K4WO5 (I4); revTPSS (remark: doubtful: it includes the strain energy of another functional's geometry); ΔEf -1.9 eV/atom
CaB2Se4 (I4/m); PET-OMAD-S (machine-learned potential); single-crystal elastic constant C44 3.95 GPa; VRH Poisson's ratio 0.309
K2CaI4 (I4/mmm); HSE06+BSE; RI at 589 nm (incl. excitons) 2.017
Ba2AuCuAs2 (P-6m2), at 8 GPa; DFT-PBEsol; near-Fermi-level density of states (DOS, window half-width ≈ 0.2 eV) 0.116 states/eV per atom